Computed values

a-InGaZnO$_4$ (low density, 5.24 g/cc), In atom (neighbours O at 2.05, 2.05, 2.06, 2.21 and 2.30 Å; nearest metal Zn at 3.12 Å; 2.61 Å from the defect) at interstitial H (charge +1; as a hydroxyl; nearest metals In at 2.6 Å, In at 2.7 Å, In at 2.7 Å, Zn at 2.7 Å and Zn at 3.6 Å) / r2SCAN (remark: not checked against measurements; a learned potential made the glass; without the cell's charged background, about 0.2 eV higher per unit of positive charge; with the core hole its sign may differ) / In 1s binding energy shift without final-state effects, relative to the In average in the defect-free film 0.02 eV / initial-state contribution to the In 1s binding energy shift, referenced to the same atom with no defect present 0.58 eV